First-principles data

compound, system, theory, remark, result
gas-phase dissociative ionization e⁻ + Ge(CH2SiMe3)Cl3 → Ge(CH2SiMe3)Cl2 + Cl⁺ + 2 e⁻, -, ωB97M-V//ωB97X-D3(BJ), not checked against measurements, "E_th (thermochemical, 0 K) 16.98 eV"
gas-phase dissociative ionization e⁻ + ZnH(SMe) → ZnH⁺ + SMe + 2 e⁻, -, B2GP-PLYP-D3(BJ)//ωB97X-D3(BJ), not checked against measurements, "E_th (thermochemical, 0 K) 11.19 eV"
SiMe3(NMe2) adsorbed on amorphous HfO2 with 6.7 F per nm², "molecular adsorbate, areal density 0.84 nm⁻²", RPA+rSE@PBEsol//r²SCAN+rVV10, "not checked against measurements; one small patch, and a learned potential made the glass; the surface is metastable, as it has a lower form", E_ad (negative values indicate attraction to the surface) -1.58 eV
"La-doped m-ZrO₂ (P21/c, 12.5% cation substitution, 3.12% of O sites vacant for charge compensation, dopants filling successive cation planes normal to the polar-phase c axis)", fully relaxed Zr₂₈La₄O₆₂ supercell, LDA, not checked against measurements, tr(ε_∞)/3 5.22
"t-ZrO₂ (110) slab in vacuum (P42/nmc, 6 cation layers)", "indexed in a 3.6 × 3.6 × 5.2 Å basis, double-sided HF adsorption, 2 per side per 26 Å² cell", HSE06 on r²SCAN+rVV10 geometries, not checked against measurements; sensitive to the arrangement of H, "magnitude of the vacuum potential step across the slab 0.00 eV; ionisation potential shift relative to the clean slab (measured from the bulk valence band maximum, averaged over the two faces) -0.50 eV"
nitrided SiO2 on Si(001), Si atom (bonded to 1 O at 1.68 Å and 3 Si at 2.32 to 2.36 Å; 1.2 Å into the Si from the interface) in a stack, r²SCAN ΔSCF on HSE06 geometries, atoms' shifts narrowly missed their lab check; one small model of the interface; the frozen core made Si's shifts 12% too large in test molecules, ΔE_B(Si 2p) referenced to the average line position inside the silicon 0.80 eV
wurtzite AlN(0001) thin-film capacitor with its top and bottom Pt(111) electrodes shorted together, "6 cation layers, fcc platinum pseudomorphic to the film, single ferroelectric domain, abrupt junctions", r²SCAN+rVV10, this method missed its lab check; the film is so thin that its interfaces distort its middle; an electrode reconstructed; includes any change in the interface's bonding, "Φ_n(P away from electrode) − Φ_n(P toward electrode) -0.02 eV; n-type Schottky barrier shift for P away from the electrode relative to P toward it, rescaled to a thick ferroelectric layer -0.02 eV; screening length λ_eff -0.001 Å"
a-HfSiO₄, "reaction Si-O + H2O → Si-OH + H-O of one molecule with one Si-O bond, attack on Si bonded to 4 O, cleaving one 1.68 Å bond to O that bridges 2 Si at 130°, site chosen for low product energy", transition-state theory on r²SCAN+rVV10, not checked against measurements; a learned potential made the glass; other bonds change too; the search is unsure in glasses with a metal; no tunnelling or back reaction, "lg r at 400 °C (reaction frequency r per bond in s⁻¹, gas uptake equilibrated at 1 bar) -10.3; lg r at 900 °C (reaction frequency r per bond in s⁻¹, gas uptake equilibrated at 1 bar) -3.2"